{"compound": "HCOOH* → HCO* + OH* elementary step on iridium (111) with 3.1 acac ligands per square nanometre", "system": "1.61 nm² cell, acac: acetylacetonate", "method": "r2SCAN+rVV10//rev-vdW-DF2", "remark": "the same calculation in rev-vdW-DF2 missed its lab check on clean surfaces' barriers; the layer has a lower arrangement that the search missed; counts from the reactant's rearranged layer; the top may be too high, as its layer is in a higher form than the reactant's; the search may have missed a lower arrangement of the layer; any barrier to entering the layer is left out", "energy of the transition state relative to the gas-phase reactant [eV]": -0.19}
{"compound": "reaction Rh(MeCp)(chd)* → Rh(cyclo[C(CH2)CHCHCHCH])(chd)* + H* on Rh(111) precovered with 10.2 H per nm²", "system": "1.57 nm² cell, chd: 1,3-cyclohexadiene", "method": "optB88-vdW//rev-vdW-DF2", "remark": "the same calculation in rev-vdW-DF2 missed its lab check on clean surfaces' barriers; any barrier to entering the layer is left out", "energy of the transition state relative to the gas-phase reactant [eV]": -0.73}
{"compound": "reaction Ru(dmbd)(CO)3* → Ru(dmbd)(CO)2* + CO* on Ru(10-15) precovered with 11.8 H per nm²", "system": "1.69 nm² cell, dmbd: 2,3-dimethylbutadiene", "method": "optB88-vdW//rev-vdW-DF2", "remark": "the same calculation in rev-vdW-DF2 missed its lab check on clean surfaces' barriers", "energy of the transition state relative to the gas-phase reactant [eV]": -2.31}
{"compound": "decomposition of surface-bound CH3OH to surface-bound CH3O and H on Mo(110) with 10.7 coadsorbed O atoms per nm²", "system": "1.12 nm² cell", "method": "rev-vdW-DF2", "remark": "this method missed its lab check on clean surfaces' barriers; the layer has a lower arrangement that the search missed; any barrier to entering the layer is left out", "energy of the transition state relative to the gas-phase reactant [eV]": -0.38}
{"compound": "dissociation of adsorbed Si2H6 into 2 SiH3* on Si-terminated NiSi2(111) precovered with 7.8 CO nm⁻²", "system": "1.15 nm² cell", "method": "rev-vdW-DF2", "remark": "this method missed its lab check on clean surfaces' barriers; the layer has a lower arrangement that the search missed; counts from the reactant's rearranged layer; the top may be too high, as its layer is in a higher form than the reactant's; the layer is metastable", "energy of the transition state relative to the gas-phase reactant [eV]": 0.86, "energy of the transition state less that on the clean surface, both relative to the gas [eV]": 0.39}
{"compound": "C54-TiSi2(111) surface step Si3H8(a) → SiH3SiH2SiH2(a) + H(a) (Si-terminated, 1.7 C6H6/nm² preadsorbed)", "system": "1.82 nm² cell", "method": "r2SCAN+rVV10//rev-vdW-DF2", "remark": "the same calculation in rev-vdW-DF2 missed its lab check on clean surfaces' barriers; the saddle is mainly another motion than the bond's breaking", "energy of the transition state relative to the gas-phase reactant [eV]": -0.93}
{"compound": "reaction NiCp2* → Ni(cyclo[CCHCHCHCH])(Cp)* + H* on Ni/Si-terminated NiSi(111) precovered with 7.8 Ni per nm²", "system": "1.54 nm² cell", "method": "RPBE//rev-vdW-DF2", "remark": "the barrier may be far too high, as the path may not begin at the reactant's lowest pose", "energy of the transition state relative to the gas-phase reactant [eV]": -0.10}
{"compound": "elementary step MoO2Cl2* → MoOCl2* + O* on tetragonal MoSi2(112) (Si termination) with N(CH3)2 pre-adsorbed at 4.0 per nm²", "system": "1.24 nm² cell", "method": "rev-vdW-DF2", "remark": "this method missed its lab check on clean surfaces' barriers; the surface itself rearranges; any barrier to entering the layer is left out", "energy of the transition state relative to the gas-phase reactant [eV]": -2.38}
{"compound": "elementary step Si2Cl6* → SiCl2SiCl3* + Cl* on the P-precovered (10.2 per nm²) Si-terminated IrSi(011) surface, axes b < a < c", "system": "1.57 nm² cell", "method": "RPBE//rev-vdW-DF2", "remark": "the saddle has no imaginary mode on a rigid slab; DFT didn't follow the whole path", "energy of the transition state relative to the gas-phase reactant [eV]": 1.60}
{"compound": "reaction TiBr4* → TiBr3* + Br* on Al-terminated γ-TiAl(110) precovered with 6.6 C2H5 per nm²", "system": "1.37 nm² cell", "method": "rev-vdW-DF2", "remark": "this method missed its lab check on clean surfaces' barriers; the barrier may be too high, as the path starts above the reactants' lowest state; the surface itself rearranges; the layer rearranges into a higher form than its reference, and a lower one may exist; may include a further rebuilding of the surface", "energy of the transition state relative to the gas-phase reactant [eV]": 1.47}
{"compound": "SiH3Cl* → SiH2Cl* + H* on Si-terminated PtSi(011) (b < a < c) with 15.8 Si nm⁻² preadsorbed", "system": "1.58 nm² cell", "method": "RPBE//rev-vdW-DF2", "remark": "the search may have missed a lower arrangement of the layer", "energy of the transition state relative to the gas-phase reactant [eV]": 0.77}
{"compound": "SiH2I2(ads) → SiHI2(ads) + H(ads) on Si-terminated CoSi2(111), PF3-precovered at 1.8 nm⁻²", "system": "1.12 nm² cell", "method": "r2SCAN+rVV10//rev-vdW-DF2", "remark": "the same calculation in rev-vdW-DF2 missed its lab check on clean surfaces' barriers; any barrier to entering the layer is left out", "energy of the transition state relative to the gas-phase reactant [eV]": -0.19}
{"compound": "reaction AlH2(EtCp)* → AlH(EtCp)* + H* on Al-terminated NiAl(100)", "method": "r2SCAN+rVV10//rev-vdW-DF2", "remark": "the same calculation in rev-vdW-DF2 missed its lab check", "energy of the transition state relative to the gas-phase reactant [eV]": -3.06}
{"compound": "reaction Cu(dmap)2* → Cu(dmap)* + dmap* on Al-terminated θ-CuAl2(001) precovered with 10.9 O per nm²", "system": "1.83 nm² cell, dmap: 1-dimethylamino-2-propoxide", "method": "optB88-vdW//rev-vdW-DF2", "remark": "the same calculation in rev-vdW-DF2 missed its lab check on clean surfaces' barriers; the layer has a lower arrangement that the search missed; the surface itself rearranges; the layer rearranges into a higher form than its reference, and a lower one may exist", "energy of the transition state relative to the gas-phase reactant [eV]": -4.05}